DFT results

[r2SCAN+rVV10] vacuum-separated HfO2 (100) slab containing 6 cation planes and constructed from the non-centrosymmetric orthorhombic structure (space group Pca2_1), polar axis c, 1×2 cell, bare, doped with 2 La for Hf and 1 O vacancy per 51 Å² cell, dopants in the second cation layer (remark: this method missed its lab check; includes a move of the O vacancy to the surface; the doped film is only metastable with the dopants in the middle): segregation energy from the film's middle (negative if favorable) = -0.387 eV per La